Calculated properties

At the r²SCAN+rVV10 level, monoclinic (P21/c) ZrO2 with La on 6.25% of the cation sites and H on 3.12% of the anion sites (stress-free, one quasi-random Zr30La2O62H2 cell) (remark: not checked against measurements) shows a smallest of the three pseudocubic lattice parameters of 5.156 angstrom, a length of the middle pseudocubic axis of 5.262 angstrom and a largest pseudocubic lattice parameter of 5.299 angstrom.

According to r²SCAN+rVV10, monoclinic (P21/c) ZrO2 with In on 6.25% of the cation sites and compensating vacancies on 1.56% of the O sites (clamped to the polar phase's (001) plane at -2% biaxial strain, in its own lowest orientation, one quasi-random Zr30In2O63 cell) (remark: not checked against measurements) has a smallest of the three pseudocubic lattice parameters of 4.968 angstrom, a length of the middle pseudocubic axis of 5.164 angstrom and a largest pseudocubic lattice parameter of 5.378 angstrom.